| crystal | symmetry | system | theory | remark | result |
|---|---|---|---|---|---|
| gas-phase dissociative electron attachment e⁻ + NbO(OMe) → NbO⁻ + OCH3 | - | - | CCSD(T)//ωB97X-D3(BJ) | not checked against measurements; some of this molecule's thresholds have a large triples correction | thermochemical onset at 0 K 2.97 eV |
| CHOH* → CH* + OH* step on the Al-terminated (110) facet of γ-TiAl | - | - | optB88-vdW//rev-vdW-DF2 | not checked against measurements | reaction energy for separately adsorbed reactants and products -2.17 eV |
| 3-layer stack of H-MoTe2 in AbA BcB AbA stacking | - | stacking written from the bottom layer up, anion sites capitalized | r2SCAN+rVV10 | not checked against measurements | site-averaged electrostatic potential difference φ_2 − φ_1 (layers indexed bottom to top) -41.9 mV; areal density of electrons transferred upward from layer 1 to layer 2 1.44 ×10¹² cm⁻²; site-averaged electrostatic potential difference φ_3 − φ_2 (layers indexed bottom to top) 41.9 mV; areal density of electrons transferred upward from layer 2 to layer 3 -1.44 ×10¹² cm⁻² |
| gaseous HfF3(NHMe2) | - | name: (dimethylamine)trifluorohafnium | ωB97M-V//ωB97X-D3(BJ) | not checked against measurements | adiabatic ionization energy 5.46 eV |
| B3 aluminum monophosphide | - | copper interstitial defect, charge state +1, free-carrier scattering neglected | PBEsol (partly with r2SCAN force constants) + T-matrix and Boltzmann transport | the same calculation in r2SCAN missed its lab check on dopants that give free carriers; the defect's scattering is probably a little low | defect density threshold for 10% suppression of κ$_{ph}$ at room temperature 3.2e+18 cm^-3; defect density threshold for 50% suppression of κ$_{ph}$ at room temperature 8.3e+19 cm^-3 |
| gas-phase reaction [BH2(NMe2)]2 → 2 BH2(NMe2) | - | - | ωB97M-V//PBE0-D3(BJ) | not checked against measurements | ΔH$_{diss}$ at 298 K 80.6 kJ mol⁻¹; Δ$_r$G (298 K, 1 bar) 21 kJ mol⁻¹; Δ$_r$G (500 K, 1 bar) -20 kJ mol⁻¹; Δ$_r$G (700 K, 1 bar) -60 kJ mol⁻¹ |
| ordered Si$_{0.5}$Ge$_{0.5}$ | F-43m | lattice Si atom given an initial recoil energy, single 20.6 eV recoil along [-1 -0.72 0.65] in a 144-atom cell at 0 K, 4-fold Ge coordination, launched 11° from the vector to a bonded neighbour, initial line of flight passing 0.5 Å from the Ge atom 2.4 Å ahead | RPBE on r2SCAN geometries | not checked against measurements | excess energy of the relaxed damaged cell over the undamaged cell 5.56 eV |
| aqueous oxidation of the Si-H bond of Si(SiH3)(PH2)(OH)-H (a cluster model of silicon with phosphorus) by peracetic acid | - | microsolvated by 3 additional H2O, c(etchant) = 1 mol/L, oxidation in multiple steps | LC-ωPBE-D3(BJ)/SMD//B3LYP-D4 | this method missed its lab check; the change with temperature is unreliable | log10 of the Eyring rate constant per bond (s⁻¹) at 80 °C and 1 M etchant -8.7 |
| lone chromium (Cr) atom on free-standing pristine graphene, lattice stretched 6% in both in-plane directions | - | at its final position after adsorption | r2SCAN+rVV10 | this method missed its lab check | atom–sheet distance, measured from the sheet's mid-plane 1.92 Å |
| Si–O bond cleavage in Si(OSiH$_3$)$_2$(OH)-OSiH$_3$ (a cluster model of SiO$_2$) by OH⁻ in aqueous solution | - | associative attack at 1 molar etchant, with 3 more water molecules included explicitly | DLPNO-CCSD(T)/CBS//B3LYP-D4 plus ωB97M-V/SMD solvation | this method missed its lab check; the change with temperature is unreliable | log10 of the Eyring rate constant per bond (s⁻¹) at 80 °C and 1 M etchant 0.6 |
| gas-phase reaction Al(N(CH3)2)2(EtCp) → Al(cyclo[C(CHCH3)CHCHCHCH])(N(CH3)2) + HN(CH3)2 | - | - | ωB97M-V//PBE0-D3(BJ) | not checked against measurements | molar reaction enthalpy at 298 K 238.0 kJ mol⁻¹ |
| aqueous conversion of [Ga(NH3)3(OH)(H2O)2]²⁺ (octahedral, singlet) to [Ga(NH3)3(OH)(H2O)]²⁺ (trigonal bipyramidal, singlet) | - | any H2O consumed or released counted as liquid water | ωB97M-V/SMD//B3LYP-D4 with no outer waters | not checked against measurements | standard Gibbs energy change at 25 °C -1.1 kJ mol⁻¹ |
| amorphous In-Ga-Zn oxide (In:Ga:Zn = 5:1:3) | - | O atom (bonded to 2 In and 2 Zn; 3.48 Å from the defect) at interstitial H (charge -1; as a hydroxyl; nearest metals In at 2.4 Å, In at 2.6 Å, In at 2.6 Å, Ga at 2.7 Å and In at 3.0 Å) | r2SCAN | such values missed their lab check; a learned potential made the glass; the structure isn't a minimum in HSE06; it may ionize in a larger cell; metals trap two of the electrons, and in HSE06 such forms are almost never as stable as charge +1 | oxygen-17 quadrupolar coupling C_Q 3.35 MHz; asymmetry parameter η of the electric field gradient tensor 0.65 |
| clean W(110) | - | reaction BuCCH → C6H9* + H* (by C-H scission; BuCCH = 1-hexyne), lateral cell area: 1.13 nm² | RPBE//r2SCAN+rVV10 | r2SCAN+rVV10 missed its lab check on barriers | energy barrier with respect to the adsorbed state 1.14 eV; E$_{TS}$ − E(separated reactants) -2.10 eV |
| gaseous GaHMeCl | - | name: chlorohydrido(methyl)gallium | ωB97M-V//ωB97X-D3(BJ) | - | Ga 4p AO contribution to the excess-electron MO (optimized anion) 52 %; Ga 4s AO contribution to the excess-electron MO (optimized anion) 19 %; H 1s AO contribution to the excess-electron MO (optimized anion) 8 %; Cl 3p AO contribution to the excess-electron MO (optimized anion) 7 %; C 2p AO contribution to the excess-electron MO (optimized anion) 5 %; portion of the geometry-optimised anion's extra-electron orbital falling outside the shells occupied in the free atoms 8 % |
| 3C-carborundum | F-43m | chlorine at the carbon position, charge state +1 | r2SCAN | - | distance between Cl and its 4 nearest Si neighbours 2.32 Å; Cl–Si stretching force constant for the 4 nearest Si neighbors 1.3 eV/Å² |
| T-phase (P42/nmc) Hf$_{0.5}$Zr$_{0.5}$O$_2$ (101) film with 5 layers of metal ions and vacuum on both sides | - | 4 H$_2$O adsorbed on each side of the slab per 45 Å² cell, Hf and Zr on alternating planes, indexed to a 3.6 × 3.6 × 5.2 Å bulk cell | r2SCAN+rVV10 | not checked against measurements; it may have no barrier to the lower form; sensitive to the arrangement of H; only metastable | average bond length of 3-fold cation-coordinated OH at the termination with the higher vacuum level 2.36 Å; average Bader charge of OH bonded to 3 cations on the surface with the higher vacuum level -0.71 e; mean bond length of H$_2$O with 1 nearest-neighbour cation at the face of higher vacuum energy 2.40 Å; average H$_2$O Bader charge on the termination with the higher vacuum level (species bound to 1 cation) -0.02 e |
| substitution of C$_2$H$_4$NO$_2$⁻ for H$_2$O in aqueous [Au(H$_2$O)$_4$]³⁺ to form [Au(C$_2$H$_5$NO$_2$)(OH)(H$_2$O)$_2$]²⁺ | - | ligand, in any protonation state: glycinate | ωB97M-V/SMD//B3LYP-D4 with 12 explicit outer waters plus a DLPNO-CCSD(T) correction found without them | the same calculation in ωB97M-V/SMD missed its lab check; the method's mean absolute error on like measurements is 2.3 log units; a structure keeps a stray imaginary mode | binding constant expressed as log10 K at 25 °C 23.8 |
| BCl$_3$ + bare rutile SnO$_2$(110) system | - | coverage 0.78 per nm², reacted: split into BCl2 (on O and Sn) and Cl (on Sn), 1 B-Cl bond opened | r2SCAN+rVV10 | not checked against measurements; depends on the slab's thickness; other products may be lower | energy of reactive adsorption from the gas phase, negative for exothermic adsorption -3.21 eV |
| bare TiN(100) surface | - | reaction [C2H3O2]* + Mo(cht)(CO)3 → [C2H3O2]Mo(cht)(CO)2* + CO (Mo(cht)(CO)3 = tricarbonyl(cycloheptatriene)molybdenum) at a full inhibitor layer of acetic acid (bound by AcOH → C2H3O2* + ½ H2; 5.6 per nm²), less one molecule per cell,, lateral cell area: 1.78 nm² | rev-vdW-DF2//r2SCAN+rVV10 | not checked against measurements | ΔE$_r$ for forming the adsorbed products from the non-interacting reactants 1.34 eV; ΔE, separated reactants → separated products 1.42 eV |
| near-interface O vacancy in Al$_2$O$_3$/GaN(0001) | - | 3.6 Å from the Ga-face GaN (0001) interface (interface 1) into the amorphous Al$_2$O$_3$, bonded to 3 Al | r2SCAN | one site in one model; a lower structure may be missing; the same calculation in HSE06 missed its lab check | U_eff (q = +1) 0.10 eV |
| corundum-type gallium sesquioxide | - | titanium at the gallium position, 1×10²⁰ cm⁻³ of defects in the +1 charge state, neglecting phonon-carrier scattering | HSE06 (partly with r2SCAN force constants) + T-matrix and Boltzmann transport | the same calculation in r2SCAN missed its lab check on dopants that give free carriers; the defect's scattering is probably a little low | average phonon-defect relaxation rate 1/τ at 1.5 THz, force-constant change only 0.25 ns⁻¹; average phonon-defect relaxation rate 1/τ at 2 THz, force-constant change only 1.1 ns⁻¹; average phonon-defect relaxation rate 1/τ at 3 THz, force-constant change only 12 ns⁻¹; average phonon-defect relaxation rate 1/τ at 4 THz, force-constant change only 37 ns⁻¹; average phonon-defect relaxation rate 1/τ at 6 THz, force-constant change only 26 ns⁻¹; average phonon-defect relaxation rate 1/τ at 8 THz, force-constant change only 66 ns⁻¹ |
| vapor-phase conversion of AlF$_3$ to Al(N(CH$_3$)$_2$)F$_2$ by protonolysis with HN(CH$_3$)$_2$ (byproduct HF) | - | - | ωB97X-D3(BJ) | - | reaction entropy change ΔS at 298 K and a pressure of 1 bar -16.7 J/(mol K); ΔZPVE from reactants to products -8.1 kJ mol⁻¹ |
| gaseous NHtBu | - | name: tert-butylaminyl radical | CCSD(T)//ωB97X-D3(BJ) | not checked against measurements | first vertical ionization energy 9.89 eV; IE_ad (rearranged cation structure) 5.04 eV; vertical electron affinity (VEA) 0.66 eV; vertical detachment energy of the anion 0.89 eV |
| Pd/Si-terminated Fe2P-type Pd2Si(0001) with a flat, clean surface | - | cut with its top layer 1.75 Å above the next (Pd/Si) layer, termination variant 2, primitive surface cell | PBEsol + Boltzmann transport | the same calculation in r2SCAN missed its lab check on pure metals | 1 − p, with p the Fuchs specularity parameter (0 for specular reflection) 0.118; surface-scattering contribution to the resistivity–thickness product per surface, thick-film limit 6.12 μΩ cm nm; 1 - p, unrelaxed (0 for a specular surface) 0.098; Δρ·d per surface, thick-film limit, p = 0 51.79 μΩ cm nm |
| gas-phase reaction ZnMe(hmds) → ZnMe + hmds | - | hmds: bis(trimethylsilyl)amido | PBE0-D3(BJ) | not checked against measurements | bond dissociation enthalpy (BDE) at 298 K 378.9 kJ mol⁻¹; molar reaction entropy Δ_rS_m at 298 K and 1 bar 179 J/(mol K) |
| CoSi (cobalt monosilicide) | P2$_1$3 | antimony at the silicon position | LAK + defect scattering theory | not checked against measurements; only the initial slope, as a whole at.% may add far less; may not be converged with the cell's size | dρ_0/dc (c → 0) 87.3 μΩ cm per at.% |
| gas-phase dissociative electron attachment e⁻ + nPrNH2 → C2H5⁻ + CH2NH2 | - | parent molecule: propylamine | CCSD(T)//ωB97X-D3(BJ) | not checked against measurements | thermochemical onset at 0 K 3.67 eV |
| Al (aluminium) | Fm-3m | nitrogen interstitial defect, energetically preferred site, N with 4 neighboring Al | r2SCAN | rough, from a coarse k-mesh | relaxation volume 9.5 Å³ |
| reaction of HF with GeH(OH)(GeH$_3$)$_2$ in water to give GeH$_4$ and GeHF(OH)(GeH$_3$) | - | undissociated species, c = 1 mol/L, pure H2O as implicit solvent only | LC-ωPBE-D3(BJ)/SMD//B3LYP-D4 | checked against only a few measurements; the continuum hydrates HF too weakly | reaction free energy at 25 °C -45.6 kJ mol⁻¹ |
| reaction MoCl* + H* → Mo* + HCl* on Mo/Si-terminated tetragonal MoSi2(110) | - | - | r2SCAN+rVV10//rev-vdW-DF2 | this method puts whole depositions too far uphill | reaction energy for separately adsorbed reactants and products 1.97 eV |
| theta-aluminum(III) oxide | - | oxygen–aluminum divacancy, charge +1, spin 1, on the Al site with 4 O at a mean 1.77 Å and the O site with 3 Al at a mean 1.83 Å, about C1 symmetry, nucleus: Al with 6 O at 1.82 to 1.95 Å, part of the defect, 3.57 Å from the atom with the most spin | r2SCAN on HSE06 geometries | the isotropic part lacks core polarization | a$_{iso}$(²⁷Al) -10.7 MHz; axial hyperfine coupling constant b of ²⁷Al with A∥ = a + 2b 0.30 MHz |